{"compound": "C4H6K2MoO11", "space_group": "P21", "method": "r2SCAN+U+rVV10", "hole mass (along b) [m_e]": 25, "hole mass (along a) [m_e]": 39}
{"compound": "UK2GeS4", "space_group": "P2/m, #10", "method": "r2SCAN+rVV10", "hole mass (along b) [m_e]": 0.64}
{"compound": "Sr3Se2I2", "space_group": "C2/m, #12", "method": "r2SCAN+rVV10", "hole mass (normal to the bc plane) [m_e]": 0.88, "hole mass (along b) [m_e]": 1.6, "hole mass (along c) [m_e]": 5.5}
{"compound": "lithium yttrium polyphosphate", "space_group": "C2/c, #15", "method": "DFT (r2SCAN)", "hole mass (at 8° from c) [m_e]": 18, "hole mass (at 8° from the normal to the bc plane) [m_e]": 22, "hole mass (along b) [m_e]": 30}
{"compound": "NiNaAsO4", "space_group": "R-3, #148", "method": "r2SCAN+U", "hole mass (in the ab plane) [m_e]": 9.3, "hole mass (along c) [m_e]": 21}
{"compound": "C20H12AgN3O3", "space_group": "P-1, #2", "method": "r2SCAN+rVV10", "hole mass (at 12° from c) [m_e]": 17, "hole mass (at 17° from [111]) [m_e]": 24}
{"compound": "NiAgCl4", "space_group": "P2/m, #10", "method": "r2SCAN+U+rVV10", "hole mass (at 2° from c) [m_e]": 0.75, "hole mass (along b) [m_e]": 2.4, "hole mass (at 2° from the normal to the bc plane) [m_e]": 12}
{"compound": "AuP10", "space_group": "P-1, #2", "method": "r2SCAN+rVV10", "hole mass (at 19° from the normal to the ac plane) [m_e]": 0.58, "hole mass (at 7° from [10−1]) [m_e]": 2.2, "hole mass (at 30° from a) [m_e]": 22}
{"compound": "BiHgO2Cl", "space_group": "P21/m", "method": "r2SCAN+rVV10", "hole mass (along b) [m_e]": 2.0, "hole mass (at 9° from [10−1]) [m_e]": 4.5, "hole mass (at 21° from [101]) [m_e]": 7.2}
{"compound": "Ni2ZnAgF8", "space_group": "C2/m, #12", "method": "r2SCAN+U", "hole mass (along b) [m_e]": 10, "hole mass (at 2° from c) [m_e]": 15, "hole mass (at 2° from the normal to the bc plane) [m_e]": 35}
{"compound": "U3RhRb2O12", "space_group": "R-3m, #166", "method": "DFT (r2SCAN)", "hole mass (in the ab plane) [m_e]": 3.0, "hole mass (along c) [m_e]": 13}
{"compound": "C28H20N4O10", "space_group": "P-1, #2", "method": "r2SCAN+rVV10", "hole mass (at 6° from b) [m_e]": 9.6, "hole mass (at 21° from the normal to the ab plane) [m_e]": 26}